{"formula": "sinoite (Si2N2O)", "case": "vanadium atom occupying a Si lattice site, charge -1, spin 1, about C1 symmetry, nucleus: V with 1 O at 1.81 Å and 3 N at 1.92 to 1.95 Å, part of the defect and with the most spin", "xc": "HSE06", "remark": "transition-metal guests' couplings missed their lab check; the orbital term is left out, and may be large", "isotropic ⁵¹V hyperfine coupling constant [MHz]": -98.3, "⁵¹V anisotropic hyperfine coupling constant b (A∥ = A_iso + 2b) [MHz]": -28.5}